DFT-PBE predicts that the (11-20) surface of SiGe3 (R3m) (6.0 Å film, hydrogen-capped) has a distance between the film's outermost nuclei other than H of 3.991 Å and a shortest distance between two atoms other than H of 2.412 Å.

DFT (r2SCAN) gives the (0001) facet of 4H diamond (carbon) (12.4 Å film, hydrogen-capped) a distance between the film's outermost nuclei other than H of 10.82 Å and a shortest distance between two atoms other than H of 1.530 Å.

DFT-PBEsol predicts that R8 germanium(11-20) surface (6.2 Å film, hydrogen-capped) has a distance between the film's outermost nuclei other than H of 4.901 Å and a shortest distance between two atoms other than H of 2.424 Å.

DFT-PBEsol gives SnSi2Ge3(100) surface (I-4m2, tetragonal) (8.1 Å film, hydrogen-capped) a distance between the film's outermost nuclei other than H of 6.213 Å and a shortest distance between two atoms other than H of 2.388 Å.

DFT-PBEsol gives ordered Sn0.25Si0.75(100) surface (Pmma, orthorhombic) (4.0 Å film, hydrogen-capped) a distance between the film's outermost nuclei other than H of 2.184 Å and a shortest distance between two atoms other than H of 2.342 Å.

DFT-PBEsol gives ordered Sn0.5Ge0.25Si0.25(11-20) surface (R3m, rhombohedral) (8.5 Å film, hydrogen-capped) a distance between the film's outermost nuclei other than H of 6.787 Å and a shortest distance between two atoms other than H of 2.424 Å.

DFT-PBE predicts that ordered Si0.5Ge0.5(11-20) surface (P3m1, trigonal) (6.0 Å film, hydrogen-capped) has a distance between the film's outermost nuclei other than H of 4.009 Å and a shortest distance between two atoms other than H of 2.359 Å.

DFT (r2SCAN) gives the (001) surface of Si (Ia-3) (10.0 Å film, hydrogen-capped) a distance between the film's outermost nuclei other than H of 7.801 Å and a shortest distance between two atoms other than H of 2.306 Å.